DFT results

MoSe$_{2}$Te$_{4}$W$_{2}$ (P-6m2), neutral tungsten-on-tellurium antisite defect ($\mathrm{W_{Te}}$) (site 2 of 2), 36 atoms per supercell, pure elements as reference by rVV10 => formation energy E$_{f}$ 4.02 eV